When F1 K1 O4 S1 Sn1 in P-1 is calculated with r2SCAN, the electron effective mass m_n* (density of states) is 1.8 m0, the effective density of states at the conduction band edge at room temperature is 6.2e+19 cm^-3, the E_CB2 − E_CB1 is 0.10 eV, the hole effective mass is 1.3 m0, the m_dh* is 1.6 m0 and the valence band effective density of states N_v at room temperature is 4.9e+19 cm^-3.
When C6H9N3O5 in P-1 is calculated with r2SCAN+rVV10, the electron effective mass m_n* (density of states) is 4.2 m0, the effective density of states at the conduction band edge at room temperature is 2.2e+20 cm^-3, the E_CB2 − E_CB1 is 0.08 eV, the hole effective mass is 8.2 m0, the m_dh* is 10 m0 and the valence band effective density of states N_v at room temperature is 8.1e+20 cm^-3.
We ran r2SCAN on K6 Np1 O6 in R-3 and found that its electron effective mass m_n* (density of states) is 9.9 m0, its effective density of states at the conduction band edge at room temperature is 7.8e+20 cm^-3, its energy distance to the next-lowest conduction band with the same spin orientation is 0.00 eV, its energy offset to the CBM of the other spin channel is 0.01 eV, its m_dh* is 27 m0 and its valence band effective density of states N_v at room temperature is 3.6e+21 cm^-3.
We ran r2SCAN+U on Cs4 F12 Fe2 K1 Li1 in R-3m and found that its electron effective mass m_n* (density of states) is 47 m0, its effective density of states at the conduction band edge at room temperature is 8.2e+21 cm^-3, its energy distance to the next-lowest conduction band with the same spin orientation is 0.00 eV, its m_dh* is 39 m0, its valence band effective density of states N_v at room temperature is 6.2e+21 cm^-3 and its VB1–VB2 splitting in the spin channel of the VBM is 0.00 eV.
We ran r2SCAN+rVV10 on C16H18OS in P-1 and found that its electron effective mass m_n* (density of states) is 3.6 m0, its effective density of states at the conduction band edge at room temperature is 1.7e+20 cm^-3, its E_CB2 − E_CB1 is 0.00 eV, its hole effective mass is 15 m0, its m_dh* is 7.6 m0 and its valence band effective density of states N_v at room temperature is 5.2e+20 cm^-3.
When CsLi3Y2S5 in Cmcm is calculated with r2SCAN, the electron effective mass m_n* (density of states) is 1.3 m0, the effective density of states at the conduction band edge at room temperature is 3.9e+19 cm^-3, the E_CB2 − E_CB1 is 0.00 eV, the hole effective mass is 1.1 m0, the m_dh* is 1.7 m0 and the valence band effective density of states N_v at room temperature is 5.4e+19 cm^-3.
When LiMg4Os2H13 in P63/mmc is calculated with r2SCAN, the electron effective mass m_n* (density of states) is 2.2 m0, the effective density of states at the conduction band edge at room temperature is 8.4e+19 cm^-3, the E_CB2 − E_CB1 is 0.03 eV, the hole effective mass is 8.5 m0, the m_dh* is 12 m0 and the valence band effective density of states N_v at room temperature is 1.1e+21 cm^-3.
When GdYCu2O4 in P-3m1 is calculated with r2SCAN, the electron effective mass m_n* (density of states) is 2.0 m0, the effective density of states at the conduction band edge at room temperature is 6.9e+19 cm^-3, the energy distance to the next-lowest conduction band with the same spin orientation is 0.00 eV, the hole effective mass is 4.3 m0, the m_dh* is 13 m0 and the valence band effective density of states N_v at room temperature is 1.2e+21 cm^-3.
When C3H4N6O2 in P21/c is calculated with r2SCAN+rVV10, the electron effective mass m_n* (density of states) is 32 m0, the effective density of states at the conduction band edge at room temperature is 4.5e+21 cm^-3, the E_CB2 − E_CB1 is 0.00 eV, the hole effective mass is 5.7 m0, the m_dh* is 7.9 m0 and the valence band effective density of states N_v at room temperature is 5.6e+20 cm^-3.
We ran r2SCAN+U on As2 Hf1 Mn1 O8 in I-4m2 and found that its electron effective mass m_n* (density of states) is 0.44 m0, its effective density of states at the conduction band edge at room temperature is 7.2e+18 cm^-3, its energy distance to the next-lowest conduction band with the same spin orientation is 0.93 eV, its hole effective mass is 7.7 m0, its m_dh* is 7.3 m0 and its valence band effective density of states N_v at room temperature is 5e+20 cm^-3.
We ran r2SCAN on Cs1 F3 Mo1 O2 in Imma and found that its electron effective mass m_n* (density of states) is 6.2 m0, its effective density of states at the conduction band edge at room temperature is 3.9e+20 cm^-3, its E_CB2 − E_CB1 is 0.04 eV, its hole effective mass is 5.4 m0, its m_dh* is 8.7 m0 and its valence band effective density of states N_v at room temperature is 6.4e+20 cm^-3.
When La2 O7 Sc1 Ta1 in Imma is calculated with r2SCAN, the electron effective mass m_n* (density of states) is 4.1 m0, the effective density of states at the conduction band edge at room temperature is 2.1e+20 cm^-3, the E_CB2 − E_CB1 is 0.00 eV, the hole effective mass is 1.8 m0, the m_dh* is 2.5 m0 and the valence band effective density of states N_v at room temperature is 9.9e+19 cm^-3.
We ran r2SCAN on Ni2 Sn2 V1 Y1 in Pmn21 and found that its electron effective mass m_n* (density of states) is 2.3 m0, its effective density of states at the conduction band edge at room temperature is 8.6e+19 cm^-3, its E_CB2 − E_CB1 is 0.00 eV, its hole effective mass is 1.5 m0, its m_dh* is 2.4 m0 and its valence band effective density of states N_v at room temperature is 9.1e+19 cm^-3.
When Ba1 Ca1 O6 Sr1 W1 in P222 is calculated with r2SCAN, the electron effective mass m_n* (density of states) is 1.1 m0, the effective density of states at the conduction band edge at room temperature is 3e+19 cm^-3, the E_CB2 − E_CB1 is 0.06 eV, the hole effective mass is 3.7 m0, the m_dh* is 4.5 m0 and the valence band effective density of states N_v at room temperature is 2.4e+20 cm^-3.
When Ho1 K3 O9 Si3 in Pmn21 is calculated with r2SCAN, the electron effective mass m_n* (density of states) is 0.62 m0, the effective density of states at the conduction band edge at room temperature is 1.2e+19 cm^-3, the E_CB2 − E_CB1 is 0.43 eV, the hole effective mass is 8.8 m0, the m_dh* is 8.5 m0 and the valence band effective density of states N_v at room temperature is 6.2e+20 cm^-3.
When Cl6 Rb1 Sr1 Ti1 in Cc is calculated with r2SCAN+U+rVV10, the electron effective mass m_n* (density of states) is 10 m0, the effective density of states at the conduction band edge at room temperature is 7.9e+20 cm^-3, the energy distance to the next-lowest conduction band with the same spin orientation is 0.00 eV, the energy offset to the CBM of the other spin channel is 0.63 eV, the hole effective mass is 13 m0 and the m_dh* is 5.1 m0.
We ran r2SCAN+rVV10 on Ba6 N1 P3 in R-3 and found that its electron effective mass m_n* (density of states) is 0.34 m0, its effective density of states at the conduction band edge at room temperature is 5e+18 cm^-3, its E_CB2 − E_CB1 is 0.37 eV, its hole effective mass is 13 m0, its m_dh* is 10 m0 and its valence band effective density of states N_v at room temperature is 8e+20 cm^-3.
We ran r2SCAN+U on As4 Mg3 Mn3 O16 in P21/c and found that its electron effective mass m_n* (density of states) is 0.43 m0, its effective density of states at the conduction band edge at room temperature is 7.2e+18 cm^-3, its energy distance to the next-lowest conduction band with the same spin orientation is 0.61 eV, its m_dh* is 19 m0, its valence band effective density of states N_v at room temperature is 2e+21 cm^-3 and its VB1–VB2 splitting in the spin channel of the VBM is 0.00 eV.
We ran r2SCAN+U on Ag4 Mg1 Mo2 O24 Te8 in P1 and found that its electron effective mass m_n* (density of states) is 5.0 m0, its effective density of states at the conduction band edge at room temperature is 2.8e+20 cm^-3, its energy distance to the next-lowest conduction band with the same spin orientation is 0.03 eV, its energy offset to the CBM of the other spin channel is 0.16 eV, its hole effective mass is 19 m0 and its m_dh* is 7.4 m0.
When Gd2 O5 Re1 in I4/m is calculated with r2SCAN, the electron effective mass m_n* (density of states) is 3.5 m0, the effective density of states at the conduction band edge at room temperature is 1.6e+20 cm^-3, the energy distance to the next-lowest conduction band with the same spin orientation is 0.04 eV, the hole effective mass is 3.5 m0, the m_dh* is 14 m0 and the valence band effective density of states N_v at room temperature is 1.3e+21 cm^-3.
When Li2 P1 Rb1 Se4 in I-42m is calculated with r2SCAN+rVV10, the electron effective mass m_n* (density of states) is 0.57 m0, the effective density of states at the conduction band edge at room temperature is 1.1e+19 cm^-3, the E_CB2 − E_CB1 is 1.92 eV, the hole effective mass is 1.8 m0, the m_dh* is 2.6 m0 and the valence band effective density of states N_v at room temperature is 1e+20 cm^-3.
When Rb3La3CeS8 in R-3m is calculated with r2SCAN+rVV10, the electron effective mass m_n* (density of states) is 29 m0, the effective density of states at the conduction band edge at room temperature is 3.9e+21 cm^-3, the E_CB2 − E_CB1 is 0.15 eV, the hole effective mass is 2.4 m0, the m_dh* is 5.5 m0 and the valence band effective density of states N_v at room temperature is 3.2e+20 cm^-3.
We ran r2SCAN on Be1 Ca1 F5 K1 in C2/c and found that its electron effective mass m_n* (density of states) is 0.63 m0, its effective density of states at the conduction band edge at room temperature is 1.2e+19 cm^-3, its E_CB2 − E_CB1 is 1.93 eV, its hole effective mass is 19 m0, its m_dh* is 29 m0 and its valence band effective density of states N_v at room temperature is 3.8e+21 cm^-3.
We ran r2SCAN+rVV10 on C8H7BrO2Ru in P-1 and found that its electron effective mass m_n* (density of states) is 6.0 m0, its effective density of states at the conduction band edge at room temperature is 3.7e+20 cm^-3, its E_CB2 − E_CB1 is 0.01 eV, its hole effective mass is 16 m0, its m_dh* is 11 m0 and its valence band effective density of states N_v at room temperature is 9.1e+20 cm^-3.